Computed values

- a-In-Zn-O (cation ratio In:Zn = 1:3), O atom (bonded to 4 Zn; 3.17 Å from the defect) at interstitial H (charge -1; as a hydroxyl; nearest metals In at 2.3 Å, Zn at 2.4 Å, Zn at 2.6 Å, In at 2.7 Å and Zn at 2.7 Å): HSE06 on r2SCAN geometries (remark: such values missed their lab check; a learned potential made the glass; it may ionize in a larger cell; metals trap two of the electrons, and in HSE06 such forms are almost never as stable as charge +1) ¹⁷O quadrupole coupling C_Q (eQV_zz/h) -1.42 MHz